According to DFT (r2SCAN), monoclinic PdAuTe4 (space group P2/m) has a volume of 26.9 A^3/atom.
At the hybrid DFT (HSE06) level, ZrNbO4F (space group Pmma) shows a volume of 13.0 A^3/atom.
According to r2SCAN+rVV10, tetragonal Ba4BiAsO (space group I4mm) has a volume of 35.1 A^3/atom.
According to hybrid DFT (HSE06), trigonal Ti4Al2CO (space group P-3m1) has a volume of 13.2 A^3/atom.